First-principles data

monoclinic ZrO2, complex formed by a Nb dopant on a Zr site and a Sc dopant on a Zr site, charge -1, spin 1/2, about C1 symmetry, nucleus: Zr with 7 O at 2.06 to 2.27 Å, 3.32 Å from the atom with the most spin | DD-PBE0 on HSE06 geometries (remark: not checked against measurements) | CQ(⁹¹Zr): -22.0 MHz
ζ-Nb2O5, Pt dopant on a Nb site | G₀W₀@r2SCAN + r2SCAN relaxation energies (remark: spin-orbit coupling matters here, and is left out; less sure for a partly filled d or f shell; a charge may not be stable; a lower state may be missing; the host's gap is unsure; a doubtful quasiparticle; not converged with the cell's size; not checked against measurements) | (-2/-3) CTL above the VBM: 3.91 eV
monoclinic HfO2 [P21/c], Rh on Hf's site, charge -2, spin 1/2, about C1 symmetry, nucleus: Hf with 7 O at 1.98 to 2.25 Å, 3.25 Å from the atom with the most spin | DD-PBE0 on HSE06 geometries | atomic spin population (Voronoi partitioning): 0.000 electrons
bare Ru(0001), C atom (bonded to H, 2 C and Mo; C-C 1.47 to 1.48 Å, C-Mo 2.23 Å) of intact adsorbed Mo(C6H6)2, coverage 0.99 per nm² | r2SCAN ΔSCF on r2SCAN+rVV10 geometries (remark: not checked against measurements; partly dissociated, with a bond stretched by over 18%; at best metastable, as a reacted form is lower) | core-level C 1s binding-energy shift (relative to C bonded to H, 2 C and Mo in gaseous Mo(C6H6)2, after adding the adsorbate-free surface's work function): -1.23 eV | initial-state part of the C 1s shift (relative to C bonded to H, 2 C and Mo in gaseous Mo(C6H6)2, after adding the adsorbate-free surface's work function): 1.14 eV | final-state (screening) part of the C 1s shift (relative to C bonded to H, 2 C and Mo in gaseous Mo(C6H6)2, after adding the adsorbate-free surface's work function): -2.37 eV
the gas-phase protolysis Al(CH3)2Cl + HBr → Al(CH3)2Br + HCl | r2SCAN-D4//ωB97X-D3(BJ) (remark: the same calculation in ωB97M-V missed its lab check on activation energies; the saddle lies below the separated products) | enthalpic barrier at 298 K from infinitely separated reactants along the singlet reaction path: -31.2 kJ mol⁻¹
N-for-Si substitution in the near-interface region of SiO2 on polar-oriented 4H-SiC, 0.6 Å deep in 4H-SiC from interface 2, SiO2 on the (000-1) C face, 4-fold C-coordinated site | HISS (remark: one site in one model; one charge is only metastable; includes a wider rearrangement of the stack; the same calculation in HSE06 missed its lab check) | ε(-1/-2) − E_VBM, 4H-SiC: 4.65 eV | ε(-1/-3) − E_VBM, 4H-SiC: 4.58 eV | ε(-2/-3) − E_VBM, 4H-SiC: 4.50 eV
rutile GeO2 [P42/mnm], interstitial Cu | r²SCAN | nearest-neighbor Cu-O distance (charge state +3): 1.76 Å | nearest-neighbor Cu-O distance (charge state +2): 1.81 Å
gaseous RhOF2, name: difluorooxorhodium | binary-encounter-Bethe (BEB) theory on Hartree-Fock orbitals with an ωB97M-V threshold (remark: not checked against measurements) | electron collisional ionisation rate coefficient in a Maxwellian plasma with kT_e = 2 eV: 2.6e-17 m³/s | electron collisional ionisation rate coefficient in a Maxwellian plasma with kT_e = 3 eV: 3.6e-16 m³/s
sinoite (Si2N2O), complex formed by a P dopant on a Si site and a P dopant on a Si site, charge state 0, C1 symmetry | PBEsol at r2SCAN's lattice | minimum P-N bond distance at the defect site: 1.542 Å
wurtzite ZnO [#186], complex formed by an Ag dopant on a Zn site and a H interstitial defect, charge +1, spin 1/2, about Cs symmetry, nucleus: Ag with 3 O at 2.02 to 2.17 Å and 1 H at 2.05 Å, part of the defect and with the most spin | HSE06 (remark: transition-metal guests' couplings missed their lab check; sensitive to the k-mesh; the orbital term is left out, and may be large) | smallest-magnitude principal value of the ¹⁰⁷Ag hyperfine tensor: -0.46 MHz | principal ¹⁰⁷Ag hyperfine coupling constant of intermediate magnitude: -21.7 MHz | largest-magnitude principal value of the ¹⁰⁷Ag hyperfine tensor: 65.1 MHz | core-polarization part of the isotropic ¹⁰⁷Ag hyperfine coupling: 14.3 MHz
cubic Y2O3, complex formed by an Al dopant on an Y site and an Al dopant on an Y site, charge +1, spin 1/2, on the Y site with 6 O at a mean 2.28 Å and the Y site with 6 O at a mean 2.28 Å, about C1 symmetry, nucleus: Al with 4 O at 1.82 to 1.88 Å, part of the defect, 3.02 Å from the atom with the most spin | DD-PBE0 on HSE06 geometries (remark: a lower, rearranged state exists; the isotropic part lacks core polarization) | isotropic component of the aluminum-27 hyperfine interaction: -4.47 MHz | ²⁷Al dipolar hyperfine coupling b (A∥ = a_iso + 2b): 0.39 MHz
OsAl [#221], neutral Al monovacancy | RPBE on r2SCAN geometries (remark: not checked against measurements; the vacancy reconstructs) | formation energy referenced to bulk Al: 2.78 eV
GaN(10-10) with one NH2 adsorbed at each top-layer Ga site and one H at each top-layer N site, surface N atom (bonded to 3 H and Ga; donating an H bond to F, donating an H bond to N; 0.1 Å above the adsorbate-free surface's top heavy atom) beside reacted HF (split into F (with no bond to the surface) and H (on N)), surface concentration Γ = 1.01 nm⁻² | r2SCAN ΔSCF on r2SCAN+rVV10 geometries (remark: its lab check passed, but had no case like this; other products may be lower) | N 1s binding energy (referenced to the vacuum level of the adsorbate-free surface, calibrated to one measured line): 403.87 eV | N 1s chemical shift referenced to the substrate's own N 1s line: 2.80 eV | initial-state contribution to the substrate-referenced nitrogen 1s binding-energy shift: 1.05 eV | final-state term of ΔEB(N 1s) relative to the substrate peak: 1.75 eV
Sr adatom on free-standing O-doped 1H-MoS2 monolayer (one upper-face S replaced by O), as adsorbed, incident from above, supercell with 81 atoms in the sheet | r2SCAN+rVV10 (remark: the spin state depends on the k-mesh) | HOMO energy relative to the vacuum level on the atom's side: -3.51 eV | E_LUMO − E_vac (atom side): -3.28 eV
H at an interstitial site near the interface between the MoS2 monolayer and its amorphous Al2O3 overlayer, 0.4 Å on the monolayer MoS2 side of interface 2, bonded to 1 oxygen at charge +1 but to 1 aluminum at charge -1 | HISS (remark: one site in one model; not converged with the cell's size; its depth differs with its charge; the same calculation in HSE06 missed its lab check) | +1/-1 transition energy above the valence-band top of single-layer MoS2: 2.13 eV
α-cristobalite SiO2(101) with 4.9 single silanols per nm², band of the umbrella of CH3 bonded to Si (3 modes per cell) at the reacting site before the step O-SiMe3* + SiH(NMe2)3 → O-SiH(NMe2)2* + SiMe3(NMe2) (earlier: SiMe3(NMe2) binds at O-H and loses NMe2 as HNMe2), 1.6 nm² cell | PBEsol (remark: not checked against measurements) | absolute IR intensity A per cell (E-field perpendicular to the surface): 21 km/mol
Al2O3 on the As-terminated In0.5Ga0.5As(001) surface, As dangling bond (backed by one Al, one Ga and one In) with added OH (charge 0; 0.6 Å into the In0.5Ga0.5As from the interface; nearest its centre are O at 0.6 Å, H at 1.1 Å and As at 1.5 Å) in a stack | PBEsol on HSE06 geometries (remark: atoms' shifts narrowly missed their lab check; one small model of the interface; the alloy is an ordered stand-in) | initial-state As 3d XPS shift produced by the defect at a single atomic site 1.5 Å from its center: 0.56 eV | initial-state Al 2p XPS shift produced by the defect at a single atomic site 2.2 Å from its center: -0.12 eV | initial-state Ga 2p XPS shift produced by the defect at a single atomic site 2.6 Å from its center: 0.03 eV | initial-state O 1s XPS shift produced by the defect at a single atomic site 2.9 Å from its center: 0.00 eV | initial-state O 1s XPS shift produced by the defect at a single atomic site 3.0 Å from its center: -0.02 eV | initial-state O 1s XPS shift produced by the defect at a single atomic site 3.4 Å from its center: -0.12 eV
M-phase (P21/c) ZrO2 (-111) film with 6 layers of metal ions and vacuum on both sides, La-doped in the first subsurface cation layer, 2 La on Zr sites and 1 oxygen vacancy per 44 Å², unpassivated | r2SCAN on r2SCAN+rVV10 geometries (remark: not checked against measurements; includes a move of the O vacancy to the surface) | La doping energy ΔE with uptake of La2O3 (hexagonal) and release of ZrO2 (monoclinic): 0.589 eV per La | doping-induced change in the vacuum level difference (dopant-side surface minus opposite surface): -0.02 eV
cubic AlAs, antisite Al on the As sublattice, net magnetization 2 μB (q = +2), 3 μB (q = +1) | r2SCAN + one-dimensional multiphonon theory with HSE06 coupling (remark: one charge is never the lowest (negative U); one charge would lose its carrier to a band; such values missed their lab check badly, and real capture can be far faster) | hole-capture cross section of the +1 charge state at room temperature, direct multiphonon process: 2.5e-19 cm²
sulfur interstitial in the subsurface region of NiSi2(111) (Si-terminated), S in its lowest-energy position at 2.58–5.16 Å depth, 2.0 atoms nm⁻² | rev-vdW-DF2 (remark: a whole plane shifted sideways, so it may depend on the slab's size) | frequency ν of the softest of the three localized S modes with the host held fixed: 248 1/cm | middle of the three vibrational frequencies of S (host atoms fixed): 390 1/cm | S vib. freq. (fixed host, max. of 3 modes): 416 1/cm
Zn(C2H5)2 adsorbed on Mo(110) precovered with 2.9 (CH3)3CN per nm², 1.75 nm² cell | RPBE//rev-vdW-DF2 (remark: the same calculation in rev-vdW-DF2 missed its lab check on clean surfaces; an adsorbed state may be short-lived; only a state on top of the layer, and a chemisorbed one may have been missed; it may split as it lands) | adsorption energy E_ads (negative = bound): 0.26 eV
SiH3N(CH3)2 adsorbed on the Si-terminated Mo3Si(110) surface pre-covered by 17.7 Mo nm⁻², slab cell with a surface area of 1.35 nm² | RPBE//rev-vdW-DF2 (remark: the same calculation in rev-vdW-DF2 missed its lab check on clean surfaces; it may split as it lands) | adsorption energy E_ads (negative = bound): -2.35 eV | adsorption energy penalty vs. the clean surface (positive = weaker binding): -1.25 eV
hexagonal La2O3 [#164], complex formed by a Ge dopant on a La site and an O interstitial, charge 0, spin 1/2, about C1 symmetry, nucleus: La with 7 O at 2.36 to 2.72 Å, 2.63 Å from the atom with the most spin | HSE06 (remark: this charge is never the stable one) | atomic spin population (Voronoi partitioning): -0.003 electrons | integrated d spin density inside the atomic PAW sphere: -0.002 electrons
elementary step HCOOH(ad) → COOH(ad) + H(ad) on acac-modified Rh(211) (ligand density 1.7 nm⁻²), 1.78 nm² cell, acac: acetylacetonate | harmonic transition-state theory on r2SCAN+rVV10//rev-vdW-DF2 (remark: the same calculation in rev-vdW-DF2 missed its lab check on clean surfaces' barriers; no saddle, as the path falls straight to the products; the slab's lower magnetic state isn't used) | log10 k_fwd (s⁻¹) at 200 °C: 12.4 | log10 k_fwd (s⁻¹) at 300 °C: 12.4 | log10 k_fwd (s⁻¹) at 400 °C: 12.4 | 300 °C reverse rate constant per site at unit coverages, log10(k/s⁻¹): 3.2